Calculated properties

| Compound | Space group | Case | Theory | Result |
|---|---|---|---|---|
| tetragonal Fe2PtMnNi4 | No. 123 | - | PBEsol | calculated density 10.78 g/cm³; average nearest-neighbor distance 2.506 Å; cell parameter a 3.579 Å; c-axis lattice parameter 7.173 Å; Mn-site bond length averaged over the 12 nearest neighbours 2.509 Å |
| hexagonal KBaAs | No. 189 | same cell size and shape as KBaSb | N12 | elastic modulus C11 -9.63 GPa; elastic modulus C12 40.01 GPa; elastic modulus C13 3.47 GPa; elastic modulus C33 27.17 GPa; elastic modulus C44 4.78 GPa |
| monoclinic VTiSe3Te | No. 6 | - | r2SCAN+D3(BJ) | formation energy per atom -0.96 eV per atom |
| In2Al3As3Sb2 | Imm2 | +1.5% biaxial strain in the (001) plane, other dimensions held | r2SCAN | orientationally averaged effective hole mass (harmonic average) 0.154 m_0; E(ε) − E(0) 5.044 meV/atom; ⟨σ_∥⟩ (tension positive) 1.913 GPa |
| tetragonal LaPdPtGe2 | No. 119 | same cell size and shape as CaPdPtGe2 | PBEsol | calculated bandgap energy 0.00 eV |
| trigonal Pt3SSe2Te3 | No. 156 | - | r2SCAN+rVV10 | calculated bandgap energy 0.00 eV |
| hexagonal RbKNaP | No. 186 | - | r2SCAN | lowest zone-center optical phonon frequency (negative if imaginary) 53.62 cm-1 |
| triclinic Y3CuSe6 | No. 2 | uniaxially strained by +3% along [001] | r2SCAN | cell parameter a 4.252 Å; lattice parameter b 6.886 Å; c-axis lattice parameter 9.025 Å; calculated density 5.224 g/cm³; average nearest-neighbor distance 2.625 Å; distance from yttrium to the closest atom in its first coordination shell 2.829 Å |